First-principles data

When Rh<sub>6</sub>In<sub>2</sub>C (rhodium indium carbide) in P4/mmm is calculated with r2SCAN meta-GGA, the R at λ = 450 nm is 53 %, the R at λ = 550 nm is 66 %, the R at λ = 633 nm is 66 % and the R at λ = 650 nm is 66 %.
When FeInVF<sub>6</sub> (iron indium vanadium fluoride) in C2 is calculated with r²SCAN+U, the maximum spin moment within an atomic sphere is 3.46 μB.
When Cu<sub>3</sub>MnGa<sub>2</sub>Se<sub>6</sub> (copper manganese gallium selenide) in Fdd2 is calculated with r2SCAN meta-GGA, the magnetic moment per atom is 0.33 μB/atom.
We ran r2SCAN meta-GGA on 119Sn Mössbauer spectroscopy of intermetallic La<sub>2</sub>Ir<sub>3</sub>AuSn<sub>4</sub> in P-4m2 and found that its ⟨δ⟩ relative to CaSnO<sub>3</sub> or SnO<sub>2</sub> is 1.57 mm/s.